Computed values

[PBE] As2 Bi2 Cs3 Pd2 Rb1 [Amm2, orthorhombic] (remark: doubtful: the cell and its end members may not have kept one structure): energy of mixing from Cs2PdBiAs and Rb2PdBiAs in the Amm2 structure = 2.955 meV/atom